- monoclinic zirconium oxide (space group No. 14), Ga-on-Zr substitution adjacent to a C-on-O substitution, charge +1, at a 3-fold site of O, C1 symmetry: PBEsol at r2SCAN's lattice (remark: the structure may be metastable in r2SCAN) average distance between the defect C atom and 2 neighboring O atoms 1.423 Å
- o-hafnium dioxide (space group No. 29), Ti-on-Hf substitution adjacent to a C-on-O substitution, charge +2, at a 3-fold site of O, C1 symmetry: DFT-r2SCAN average distance between the defect C atom and 2 neighboring O atoms 1.471 Å, total magnetic moment (spin contribution) 0 μ_B